| Crystal | Symmetry | Case | Theory | Remark | Result |
|---|---|---|---|---|---|
| BaAgGa$_3$(100) surface | I4mm, No. 107 | d$_{slab}$ = 9.0 Å | r2SCAN+D3(BJ)-ATM | doubtful | density of states within about 0.2 eV of the Fermi level 0.574 states/eV per atom |
| Sc$_5$CO$_5$(100) surface | C2/m, No. 12 | d$_{slab}$ = 14.2 Å | AM05 | - | work function 1.70 eV |